First-principles data

[HSE06+SOC] Sn2Ta2O7 (#227), electrons in the conduction band: peak thermoelectric power factor per relaxation time at 300 K = 17 ×10¹⁰ W/(m K² s), peak thermoelectric power factor per relaxation time at 600 K = 26 ×10¹⁰ W/(m K² s), peak thermoelectric power factor per relaxation time at 900 K = 31 ×10¹⁰ W/(m K² s)